Simulation summary

fluorite-type copper dialuminide | isotropic Eliashberg theory in PBEsol | superconducting temperature by isotropic Eliashberg theory 0.0 K [experiment: CuAl2 (I4/mcm): superconducting temperature = 1 K]
hexagonal delafossite YCuO2 | r2SCAN+rVV10 | theoretical least direct gap 2.98 eV